## wurtzite BP (P63mc), (10-10) surface, 5.5 Å film
LDA results
electron affinity: 4.76 eV

## wurtzite InSb, (11-20)-oriented surface, 11.7 Å thick film
HSE06 results
electron affinity: 3.85 eV
measured: InSb (F-43m): electron affinity = 4.59 eV (300 K)

## HfTiO4 (P2/c), (001) surface, 10.2 Å film
r²SCAN+D3(BJ)-ATM results
electron affinity: 3.91 eV

## GeO4Si (P21/c, monoclinic), (010)-oriented surface, 4.4 Å thick film
r²SCAN+D3(BJ)-ATM results
electron affinity: 5.10 eV